First-principles data

r²SCAN molecular dynamics gives a PKA on the N sublattice of N4 Si3 (182-atom β-Si₃N₄ cell at 0 K, struck atom outside the threefold axes with 3 bonds to Si, momentum directed along [0.21 -0.78 0.57 1], 27° from the direction of a bonded neighbour, Si atom at forward distance 1.5 Å and lateral offset 0.8 Å) (remark: not checked against measurements; from the kinematics of one head-on collision with a free atom) an E_min of H ions to transfer Ed (any surviving defect) of 94.6 eV, an E_min of He ions to transfer Ed (any surviving defect) of 34.3 eV, an E_min of B ions to transfer Ed (any surviving defect) of 24.1 eV, an E_min of F ions to transfer Ed (any surviving defect) of 24.3 eV, an E_min of Ar ions to transfer Ed (any surviving defect) of 30.8 eV and an E_min of As ions to transfer Ed (any surviving defect) of 44.6 eV.

r²SCAN molecular dynamics gives a PKA on the Si sublattice of Si (Fd3̄m, no. 227) (144-atom simulation box at 0 K, 4 bonded Si neighbours, knock-on along [1 0.31 -0.38] at 56° to the direction towards one of them, Si atom 4.5 Å forward along the recoil axis and 0.2 Å off it) (remark: not checked against measurements; may be too low, as the damage wasn't relaxed; from the kinematics of one head-on collision with a free atom) an E_min of H ions to transfer Ed (any surviving defect) of 123 eV, an E_min of He ions to transfer Ed (any surviving defect) of 37.6 eV, an E_min of B ions to transfer Ed (any surviving defect) of 20.4 eV, an E_min of F ions to transfer Ed (any surviving defect) of 17.0 eV, an E_min of Ar ions to transfer Ed (any surviving defect) of 16.9 eV and an E_min of As ions to transfer Ed (any surviving defect) of 20.7 eV.